First-principles data

## LuCuAl (P$\bar{6}$2m)
r2SCAN meta-GGA results
plasma frequency: 4.40 eV
rms electron group velocity at E$_{F}$: 4.93 ×10⁵ m/s
ρλ: 13.2 ×10⁻¹⁶ Ω m²
minimum plasma frequency: 4.05 eV
largest principal value of ω$_{p}$: 5.03 eV
product of bulk resistivity and mean free path (ρ$_{0λ}$) along the optimal axis: 10.3 ×10⁻¹⁶ Ω m²

## HfTiFe2Ir2Al2 (P-4m2)
r2SCAN meta-GGA results
Ti quadrupolar coupling constant C$_{Q}$ (absolute value): 0.280 MHz
max. NQR freq. (Ti): 0.060 MHz
zz component of the Fe electric-field-gradient tensor in its principal axis system: -0.24 ×10²¹ V/m²
EFG asymmetry parameter η at the Fe site: 0.40

## Ba$_{3}$Cu$_{2}$O$_{5}$ (Immm)
r2SCAN meta-GGA results
electron DOS mass m$_{de}$: 14 m₀
conduction band effective density of states N$_{c}$ at 300 K: 1.4e+21 cm^-3
separation between the lowest conduction band and the next one of the same spin: 0.25 eV
m$_{h}$: 0.95 m₀
valence-band density-of-states effective mass: 5.3 m₀
effective density of states in the valence band at 300 K: 3.1e+20 cm^-3

## KInPu2Cl8 (P2/m)
r²SCAN+rVV10 results
m$_{h}$ at 18° to [001]: 1.4 m₀
hole effective mass at 18° from the normal to the bc plane: 6.7 m₀
effective hole mass parallel to b: 17 m₀

## Rh2O3 (Pbca)
r2SCAN meta-GGA results
C$_{11}$: 405 GPa
C$_{12}$: 218 GPa
C$_{13}$: 172 GPa
C$_{22}$: 403 GPa
C$_{23}$: 144 GPa
C$_{33}$: 445 GPa

## C$_{17}$H$_{11}$BCl$_{2}$F$_{2}$N$_{2}$O$_{2}$ (P$\bar{1}$)
r²SCAN+rVV10 results
electron occupation of the 2p subshell per fluorine atom: 5.5
barycentre of the filled part of the F 2p band referenced to the valence band edge E$_{v}$: -4.72 eV

## Y2FeNi2 (Immm)
r2SCAN meta-GGA results
elastic shear modulus: 33.6 GPa
elastic modulus (E): 89.7 GPa
Poisson's ratio ν: 0.33
theoretical density: 6.39 g/cm³
incompressibility K: 88.3 GPa
A$_{U}$: 1.1

## K$_{3}$PaSn$_{2}$O$_{6}$ (P$\bar{3}$m1)
r2SCAN meta-GGA results
valence-band separation E$_{v1}$ − E$_{v2}$: 0.97 eV

## 3R-AgRhO$_{2}$
r²SCAN+SOC results
valence-band spin-splitting energy: 0.00 meV
linear-in-k valence-band spin-splitting parameter: 0.00 eV Å
conduction-band spin splitting Δ$_{c}$: 0.00 meV
k-linear conduction-band spin-splitting coefficient: 0.00 eV Å

## ZrIr$_{3}$B$_{4}$ (P6$_{3}$/m)
r2SCAN meta-GGA results
real relative permittivity (n² − k²) at 633 nm: 15
imaginary dielectric function ε$_{2}$(633 nm): 20

## Rh$_{3}$BiTe (Pmc2$_{1}$)
r2SCAN meta-GGA results
real relative permittivity (n² − k²) at 633 nm: -1.1
imaginary dielectric function ε$_{2}$(633 nm): 26

## K$_{3}$PaSi$_{2}$O$_{8}$ (P$\bar{3}$m1)
r²SCAN shifted to the HSE06 gap results
ordinary refractive index at 589 nm: 1.69
n (E ∥ c, λ = 589 nm): 1.70